Calculated properties

Formula  Symmetry  System  Method  Lowest optical phonon at the zone centre (negative if imaginary) [cm⁻¹]
C4H5BrAtN3  P-1  -  rVV10  32.16
strontium acetylide  P-1  in the CaC2 lattice  PET-OMAD-S (machine-learned potential)  258.4
LuZnPO  R-3m  -  MACE-MPA-0 (machine-learned potential)  73.81
RbMgCuTe2  I-4m2  -  PET-MAD-S 1.6 (machine-learned potential)  56.51
Mn5Fe  Amm2  -  SevenNet-0 (machine-learned potential)  89.19
Pb3Sc2Cr2As2O5  I4/mmm  -  SevenNet-l3i5 (machine-learned potential)  -89.28
Ag7Ni2  Fmmm  -  EAM (force field)  81.51
MgLi2SiS4  I-42m  -  MACE-MPA-0 (machine-learned potential)  122.1